First-principles data

Formula & Space group & Theory & Formation energy [eV atom⁻¹] \\
\hline
CaMg2AsSb & P3m1 & r2SCAN & -0.99 \\
InLaY2 & P4/mmm & r2SCAN & -0.32 \\